Computed values

Tl2ZrO3 (Pnma)
functional: hybrid DFT (HSE06)
calculated direct gap Eg^dir: 2.71 eV
calculated E_gap with SO coupling: 2.63 eV

Zn5Te4S (Imm2)
functional: hybrid DFT (HSE06)
calculated direct gap Eg^dir: 2.00 eV
calculated E_gap with SO coupling: 1.80 eV